{"compound": "MoRu6Al5", "space_group": "Immm", "system": "(011) surface, ending in half a plane of Al over Ru, Al, Ru, Al, Ru and Mo", "method": "r2SCAN meta-GGA", "direction-averaged surface stress (tensile positive) [N/m]": 1.5}
{"compound": "(111) C9H7BrCuN3O2 surface", "space_group": "P-1", "system": "OH2 (out of C4O2H4) termination above C4OH2 (out of C4O2H4) and CuC4N2H", "method": "r2SCAN+rVV10", "direction-averaged surface stress (tensile positive) [N/m]": 0.2}
{"compound": "(106) BaMg2Sn2 surface", "space_group": "P4/nmm", "system": "Mg3Sn termination above MgSn3", "method": "r2SCAN meta-GGA", "direction-averaged surface stress (tensile positive) [N/m]": 0.7}
{"compound": "(10-11) hexagonal Laves phase HfFe2 surface", "system": "a half layer of Fe termination above 2 Fe", "method": "r2SCAN meta-GGA", "direction-averaged surface stress (tensile positive) [N/m]": 1.6}
{"compound": "(001) Ca2Fe2Ge2C surface", "space_group": "C2/m", "system": "CaGe termination above Fe", "method": "r2SCAN meta-GGA", "direction-averaged surface stress (tensile positive) [N/m]": 0.6}
{"compound": "(310) MnAl12 surface", "space_group": "Im-3", "system": "Al termination above 2 Al", "method": "r2SCAN meta-GGA", "direction-averaged surface stress (tensile positive) [N/m]": 1.1}
{"compound": "LiGe", "space_group": "I41/a", "system": "(110) surface, ending in Li over Ge", "method": "r2SCAN meta-GGA", "direction-averaged surface stress (tensile positive) [N/m]": 1.2}
{"compound": "LaOs2B2", "space_group": "Fddd", "system": "(010) surface, ending in B over LaOs2", "method": "r2SCAN meta-GGA", "direction-averaged surface stress (tensile positive) [N/m]": 3.5}
{"compound": "(001) ordered RhIn0.75Ga0.25 surface", "space_group": "P4/mmm", "system": "a half layer of In termination above Rh and In", "method": "r2SCAN meta-GGA", "direction-averaged surface stress (tensile positive) [N/m]": -0.6}
{"compound": "(001) Zr4PSe5 surface", "space_group": "C2/m", "system": "a half layer of Se termination above Se and Zr", "method": "r2SCAN meta-GGA", "direction-averaged surface stress (tensile positive) [N/m]": -0.5}
{"compound": "MnTiO4", "space_group": "P21/c", "system": "(010) surface, ending in 2 O over MnTi", "method": "r2SCAN+U", "direction-averaged surface stress (tensile positive) [N/m]": 0.7}
{"compound": "RbFeS2", "space_group": "Immm", "system": "(001) surface, ending in Rb over S", "method": "r2SCAN+rVV10", "direction-averaged surface stress (tensile positive) [N/m]": 0.3}
{"compound": "(100) CoNiSi4 surface", "space_group": "P4/mmm", "system": "a half layer of NiSi2 termination above CoSi2", "method": "r2SCAN meta-GGA", "direction-averaged surface stress (tensile positive) [N/m]": 1.7}
{"compound": "(111) PtAg3 surface", "space_group": "Pm-3m", "system": "PtAg3 termination above PtAg3", "method": "r2SCAN meta-GGA", "direction-averaged surface stress (tensile positive) [N/m]": 1.7}
{"compound": "(11-20) ordered Mg0.5Hg0.5S surface", "space_group": "R3m", "system": "MgHgS2 termination above MgHgS2", "method": "r2SCAN meta-GGA", "direction-averaged surface stress (tensile positive) [N/m]": 0.1}
{"compound": "(101) low-temperature Ni3Sn2 surface", "system": "NiSn termination above 2 Ni", "method": "r2SCAN meta-GGA", "direction-averaged surface stress (tensile positive) [N/m]": 2.0}
{"compound": "(20-1) Ba2PdAs2 surface", "space_group": "C2/m", "system": "As termination above Ba", "method": "r2SCAN+rVV10", "direction-averaged surface stress (tensile positive) [N/m]": 0.5}
{"compound": "(101) La2ZnGa10 surface", "space_group": "I4/mmm", "system": "Ga termination above Ga, Ga, Ga and La", "method": "r2SCAN meta-GGA", "direction-averaged surface stress (tensile positive) [N/m]": 1.5}
{"compound": "Sn4Te3Se", "space_group": "Cmmm", "system": "(110) surface, ending in half a plane of TeSe over 2 Sn", "method": "r2SCAN+rVV10", "direction-averaged surface stress (tensile positive) [N/m]": 0.2}
{"compound": "(001) Cu2CdSiSe4 surface", "space_group": "I-42m", "system": "a half layer of Cu termination above 2 Se", "method": "r2SCAN meta-GGA", "direction-averaged surface stress (tensile positive) [N/m]": 0.1}
{"compound": "(10-1) KBiP2S6 surface", "space_group": "P21", "system": "S termination above 2 S", "method": "r2SCAN meta-GGA", "direction-averaged surface stress (tensile positive) [N/m]": 0.0}
{"compound": "(110) MnFeSi2O6 surface", "space_group": "C2/c", "system": "O termination above Mn", "method": "r2SCAN+U", "direction-averaged surface stress (tensile positive) [N/m]": 1.8}
{"compound": "(001) SrMgAu2Ga surface", "space_group": "I-4m2", "system": "a half layer of Sr termination above Au", "method": "r2SCAN meta-GGA", "direction-averaged surface stress (tensile positive) [N/m]": -0.1}
{"compound": "(01-11) trigonal Ge2Sb2Te5 surface", "system": "a half layer of Te termination above Te and Sb", "method": "r2SCAN+rVV10", "direction-averaged surface stress (tensile positive) [N/m]": 0.6}
{"compound": "(001) ErTiSi surface", "space_group": "P4/nmm", "system": "Er termination above Si", "method": "r2SCAN meta-GGA", "direction-averaged surface stress (tensile positive) [N/m]": 1.4}
{"compound": "(111) body-centered cubic Al surface", "system": "Al termination above Al", "method": "r2SCAN meta-GGA", "direction-averaged surface stress (tensile positive) [N/m]": 0.2}
{"compound": "ZrSe3", "space_group": "P21/m", "system": "(10-1) surface, ending in Se over 2 Se", "method": "r2SCAN+rVV10", "direction-averaged surface stress (tensile positive) [N/m]": 0.2}
{"compound": "(101) Ti4NiIr3 surface", "space_group": "I4/mmm", "system": "a half layer of Ni termination above Ti", "method": "r2SCAN meta-GGA", "direction-averaged surface stress (tensile positive) [N/m]": 3.7}
{"compound": "(101) HoCoGa surface", "space_group": "Pnma", "system": "Ho termination above Ga", "method": "r2SCAN meta-GGA", "direction-averaged surface stress (tensile positive) [N/m]": 1.4}
{"compound": "IrAu4Zn5", "space_group": "P4/mmm", "system": "(101) surface, ending in AuZn over AuZn and IrZn", "method": "r2SCAN meta-GGA", "direction-averaged surface stress (tensile positive) [N/m]": 2.2}
{"compound": "(100) TaTe4 surface", "space_group": "P4/ncc", "system": "2 Te termination above Te", "method": "r2SCAN+rVV10", "direction-averaged surface stress (tensile positive) [N/m]": -0.1}
{"compound": "(010) Ba2SbTeSe5 surface", "space_group": "Cmc21", "system": "Se termination above Te and Se", "method": "r2SCAN+rVV10", "direction-averaged surface stress (tensile positive) [N/m]": -0.1}